Relaxed structures from a DFT study of a free-standing (110) film of 10 cation layers cut from zinc blende (F-43m) ZnO; indexed on a 4.5 × 4.5 × 4.5 Å cell, 2×2 cell, with 6 H2O taken up on each face per 58 Å² cell

They can include metastable forms, forms that only their symmetry keeps from distorting, and reference structures, such as a clean host or a free molecule. Many lattices were held, and may come from another functional. Learned potentials proposed many of the starting structures, and made any amorphous part.

A film (24 H, 52 O and 40 Zn atoms), relaxed in r2SCAN+rVV10:
116
Lattice="6.4283 0 0 0 9.091 0 0 0 34" pbc="T T F"
H 0.937 8.206 6.986
H 4.155 8.207 6.988
O 0.036 8.174 7.334
O 3.253 8.175 7.334
H 3.106 7.215 7.607
H 6.319 7.214 7.607
H 1.682 1.243 7.695
H 4.897 1.243 7.696
H 1.926 5.448 7.755
H 5.137 5.449 7.757
O 2.677 5.812 8.239
O 5.89 5.812 8.239
O 1.645 1.293 8.655
O 4.86 1.294 8.655
H 1.52 2.735 9.183
H 4.734 2.735 9.183
H 1.797 7.255 9.166
H 5.012 7.255 9.167
Zn 0.044 0.184 9.422
Zn 3.258 0.184 9.422
Zn 3.102 4.675 9.742
Zn 6.316 4.675 9.741
O 1.479 3.509 9.848
O 4.693 3.509 9.849
O 1.659 7.94 9.852
O 4.874 7.94 9.852
O 3.21 1.113 11.278
O 6.425 1.113 11.279
Zn 1.603 2.214 11.424
Zn 4.817 2.214 11.424
O 3.211 5.683 11.412
O 6.425 5.683 11.412
Zn 1.601 6.825 11.462
Zn 4.815 6.825 11.462
Zn 3.209 0.027 12.918
Zn 6.423 0.027 12.918
O 1.615 3.39 12.992
O 4.83 3.39 12.992
Zn 0.009 4.524 12.998
Zn 3.223 4.524 12.998
O 1.601 7.984 13.021
O 4.816 7.984 13.021
O 0.003 1.133 14.565
O 3.217 1.133 14.565
Zn 1.61 2.263 14.611
Zn 4.825 2.263 14.611
O 0.003 5.68 14.593
O 3.217 5.68 14.593
Zn 1.61 6.823 14.605
Zn 4.825 6.823 14.605
Zn 0.005 0.005 16.176
Zn 3.219 0.005 16.176
O 1.61 3.408 16.209
O 4.824 3.408 16.209
Zn 0.003 4.544 16.2
Zn 3.217 4.544 16.2
O 1.612 7.959 16.206
O 4.826 7.959 16.207
O 0.004 1.14 17.787
O 3.219 1.14 17.787
Zn 1.612 2.274 17.825
Zn 4.826 2.274 17.825
O 0.003 5.683 17.806
O 3.217 5.683 17.806
Zn 1.61 6.821 17.808
Zn 4.824 6.821 17.808
Zn 0.003 0.009 19.393
Zn 3.218 0.009 19.393
O 1.611 3.405 19.435
O 4.825 3.405 19.435
Zn 0.004 4.535 19.4
Zn 3.218 4.535 19.4
O 1.61 7.958 19.414
O 4.825 7.958 19.414
O 3.21 1.17 20.979
O 6.424 1.17 20.979
O 0.009 5.666 21.015
O 3.224 5.666 21.015
Zn 1.617 6.801 21.008
Zn 4.831 6.802 21.008
Zn 1.603 2.303 21.086
Zn 4.817 2.303 21.086
Zn 3.21 0.012 22.538
Zn 6.424 0.011 22.538
Zn 3.212 4.491 22.584
Zn 6.426 4.491 22.584
O 1.606 7.962 22.593
O 4.82 7.961 22.593
O 1.606 3.39 22.725
O 4.82 3.39 22.725
O 0.055 1.126 24.15
O 3.269 1.126 24.15
O 3.089 5.789 24.158
O 6.303 5.789 24.158
Zn 1.497 6.955 24.264
Zn 4.711 6.955 24.264
Zn 1.654 2.46 24.581
Zn 4.869 2.46 24.581
H 0.194 0.44 24.834
H 3.409 0.44 24.834
H 3.13 5.014 24.823
H 6.345 5.014 24.823
O 0.042 3.572 25.347
O 3.256 3.571 25.348
O 1.073 8.095 25.766
O 4.286 8.095 25.765
H 0.323 7.731 26.25
H 3.533 7.732 26.248
H 0.08 3.52 26.306
H 3.294 3.52 26.307
H 1.501 0.406 26.395
H 4.715 0.406 26.395
O 1.647 1.366 26.668
O 4.862 1.366 26.668
H 2.549 1.398 27.014
H 5.764 1.398 27.013

A film (24 H, 52 O and 40 Zn atoms), relaxed in r2SCAN+rVV10:
116
Lattice="6.4283 0 0 0 9.091 0 0 0 34.2" pbc="T T F"
H 5.845 3.825 6.985
H 2.287 3.8 7.25
O 0.191 3.602 7.515
O 3.206 3.688 7.544
H 2.209 0.859 7.84
H 3.21 2.72 7.814
H 6.418 2.653 7.821
H 1.57 5.826 7.919
H 4.772 5.766 7.894
H 5.117 1.009 8.038
O 2.906 1.228 8.394
O 5.943 1.293 8.453
O 4.851 5.835 8.85
O 1.621 5.857 8.878
H 1.801 2.727 9.349
H 5.061 2.715 9.364
H 1.537 7.296 9.399
H 4.764 7.284 9.389
Zn 0.04 4.739 9.64
Zn 3.259 4.73 9.618
Zn 6.344 0.139 9.94
Zn 3.144 0.126 9.954
O 4.885 3.397 10.045
O 1.657 3.386 10.051
O 4.736 8.047 10.064
O 1.512 8.075 10.06
O 0 5.659 11.491
O 3.209 5.654 11.479
O 0 1.14 11.621
O 3.22 1.142 11.618
Zn 1.606 6.763 11.628
Zn 4.817 6.755 11.633
Zn 1.605 2.274 11.666
Zn 4.822 2.286 11.66
Zn 3.206 4.57 13.122
Zn 6.423 4.568 13.128
O 1.601 3.435 13.226
O 4.814 3.438 13.226
O 1.613 7.937 13.197
O 4.825 7.934 13.198
Zn 0.004 9.07 13.202
Zn 3.221 9.073 13.203
O 3.212 1.137 14.797
O 6.426 1.136 14.797
Zn 1.604 2.277 14.815
Zn 4.819 2.278 14.814
O 3.212 5.672 14.772
O 6.427 5.673 14.775
Zn 1.606 6.804 14.81
Zn 4.819 6.802 14.811
Zn 3.211 -0.001 16.403
O 1.605 3.409 16.422
O 4.819 3.41 16.421
Zn 3.212 4.543 16.385
Zn 6.426 4.543 16.388
O 1.604 7.952 16.405
O 4.818 7.952 16.405
Zn 6.425 9.09 16.403
O 3.212 1.139 18.003
O 6.426 1.139 18.003
Zn 1.605 2.275 18.032
Zn 4.819 2.275 18.032
O 3.21 5.679 18
O 6.425 5.679 18.001
Zn 1.603 6.815 18.012
Zn 4.817 6.815 18.012
Zn 3.211 0.005 19.605
Zn 6.425 0.005 19.605
O 1.603 3.407 19.643
O 4.817 3.407 19.643
Zn 3.211 4.536 19.599
Zn 6.425 4.536 19.6
O 1.604 7.954 19.617
O 4.818 7.954 19.617
O 3.202 1.17 21.188
O 6.417 1.17 21.188
O 0.002 5.666 21.217
O 3.217 5.666 21.217
Zn 1.61 6.8 21.214
Zn 4.824 6.8 21.214
Zn 1.596 2.304 21.292
Zn 4.81 2.305 21.292
Zn 3.202 0.01 22.746
Zn 6.416 0.01 22.746
Zn 3.205 4.494 22.788
Zn 6.419 4.494 22.788
O 1.598 7.96 22.8
O 4.812 7.96 22.8
O 1.599 3.393 22.93
O 4.813 3.393 22.93
O 0.049 1.127 24.355
O 3.263 1.126 24.355
O 3.077 5.791 24.364
O 6.292 5.791 24.364
Zn 1.485 6.956 24.474
Zn 4.699 6.956 24.473
Zn 1.65 2.463 24.784
Zn 4.864 2.463 24.784
H 0.187 0.443 25.04
H 3.401 0.443 25.042
H 3.121 5.015 25.028
H 6.335 5.015 25.027
O 0.037 3.574 25.549
O 3.251 3.574 25.55
O 1.066 8.096 25.976
O 4.284 8.095 25.978
H 0.076 3.523 26.508
H 3.29 3.522 26.509
H 0.311 7.738 26.457
H 3.532 7.735 26.462
H 1.491 0.412 26.599
H 4.707 0.412 26.599
O 1.636 1.374 26.867
O 4.851 1.374 26.867
H 2.537 1.407 27.215
H 5.753 1.408 27.215

A film (24 H, 52 O and 40 Zn atoms), relaxed in r2SCAN+rVV10:
116
Lattice="6.4283 0 0 0 9.091 0 0 0 34.4" pbc="T T F"
H 5.819 3.83 6.999
H 2.289 3.803 7.242
O 0.174 3.607 7.516
O 3.204 3.685 7.543
H 2.191 0.861 7.85
H 3.2 2.717 7.814
H 6.408 2.656 7.818
H 1.566 5.833 7.914
H 4.762 5.777 7.888
H 5.116 1.004 8.027
O 2.89 1.231 8.399
O 5.941 1.289 8.442
O 4.843 5.839 8.844
O 1.616 5.86 8.873
H 1.798 2.728 9.347
H 5.051 2.719 9.357
H 1.533 7.299 9.399
H 4.757 7.287 9.387
Zn 0.035 4.742 9.631
Zn 3.253 4.733 9.616
Zn 6.339 0.142 9.935
Zn 3.139 0.129 9.958
O 1.652 3.389 10.048
O 4.878 3.4 10.04
O 4.732 8.05 10.062
O 1.507 8.077 10.061
O 3.207 5.66 11.475
O 6.425 5.663 11.483
O 3.218 1.145 11.621
O 6.426 1.142 11.617
Zn 1.602 6.767 11.629
Zn 4.814 6.76 11.633
Zn 1.602 2.278 11.664
Zn 4.821 2.289 11.655
Zn 3.208 4.576 13.118
Zn 6.424 4.576 13.122
O 1.602 3.441 13.221
O 4.816 3.443 13.219
O 1.615 7.94 13.199
O 4.827 7.937 13.2
Zn 0.006 9.072 13.2
Zn 3.223 9.074 13.205
O 0.002 1.136 14.797
O 3.217 1.138 14.8
Zn 1.609 2.279 14.805
Zn 4.824 2.28 14.802
O 0.003 5.68 14.769
O 3.216 5.679 14.767
Zn 1.61 6.81 14.816
Zn 4.824 6.809 14.819
Zn 0.002 0 16.404
Zn 3.216 0 16.406
O 1.61 3.414 16.408
O 4.825 3.414 16.406
Zn 0.004 4.55 16.38
Zn 3.217 4.549 16.378
O 1.609 7.954 16.414
O 4.823 7.954 16.416
O 0.001 1.139 18.009
O 3.215 1.139 18.01
Zn 1.608 2.277 18.011
Zn 4.823 2.277 18.008
O 0.002 5.685 17.992
O 3.216 5.684 17.99
Zn 1.609 6.818 18.029
Zn 4.823 6.818 18.03
O 1.607 3.413 19.618
O 4.821 3.415 19.615
Zn 0 4.555 19.601
Zn 3.214 4.554 19.599
O 1.607 7.951 19.639
O 4.82 7.951 19.641
Zn 0 9.081 19.603
Zn 3.214 9.082 19.605
O 0.002 1.122 21.215
O 3.218 1.124 21.218
Zn 1.61 2.258 21.213
Zn 4.826 2.26 21.208
O 3.205 5.714 21.187
O 6.419 5.717 21.187
Zn 1.599 6.848 21.286
Zn 4.811 6.849 21.291
Zn 3.206 4.554 22.746
O 1.601 3.42 22.795
O 4.82 3.422 22.792
Zn 6.423 4.565 22.753
Zn 3.205 9.042 22.786
Zn 6.417 9.035 22.781
O 1.6 7.938 22.925
O 4.81 7.934 22.933
O 6.334 1.237 24.35
O 3.109 1.264 24.353
O 0.052 5.677 24.368
O 3.255 5.666 24.362
Zn 1.513 2.419 24.477
Zn 4.741 2.406 24.456
Zn 1.637 7.016 24.775
Zn 4.855 7.01 24.794
H 3.135 0.485 25.015
H 6.359 0.473 25.024
H 0.225 4.995 25.05
H 3.402 5.004 25.062
O 3.217 8.137 25.535
O 0.017 8.117 25.563
O 4.492 3.512 26.01
O 1.115 3.57 25.967
H 0.29 3.286 26.383
H 3.164 8.107 26.494
H 6.365 8.053 26.519
H 3.793 3.144 26.562
H 1.581 4.938 26.59
H 4.804 4.998 26.594
O 1.772 5.89 26.891
O 4.809 5.966 26.866
H 3.895 6.086 27.169
H 0.985 6.114 27.401
